Q: What does SCAN give for Ti incorporated on the Sn sublattice (TiSn) (next to 6 S) in trigonal Sn$_{2}$S$_{3}$Se in P3m1, no. 156 (biaxial ε$_{∥}$ = +1% on (0001), doping level 1/8) (remark: doubtful: it includes the strain energy of another functional's geometry)?
A: The substitution energy E$_{sub}$ is -2.33 eV.